{"compound": "fluorinated monoclinic HfO₂(1̄11) surface at a F coverage of 18.3 nm⁻²", "system": "reaction Hf* + 4 F* + CH3COOH(g) → Hf vacancy + HfF3(CH3COO)(g) + HF(g) at a top Hf atom (originally bonded to 6 F; already out on the surface, 6.3 Å from its lattice site), restructured surface, 1.31 nm² supercell", "method": "HSE06-D3(BJ)//r2SCAN+rVV10", "remark": "r2SCAN+rVV10 missed its lab check on which materials etch; the surface has many rebuilt forms, and lower ones may exist; the surface is metastable, as it has a lower form", "overall energy of reaction per atom etched [eV]": 2.53}